Computed values

- beta-silicon carbide, Cr incorporated on the Si sublattice (Cr_Si), charge state +2, free-carrier scattering neglected, defect concentration 1 × 10²⁰ cm⁻³: HSE06 (partly with r²SCAN force constants) + T-matrix and Boltzmann transport (remark: the same calculation in r2SCAN missed its lab check on dopants that give free carriers; the defect's scattering is probably a little low; may not be converged in the phonon mesh; from a small supercell, whose images affect the defect strongly) κL (300 K, defect IFC perturbation only) 371 W/m-K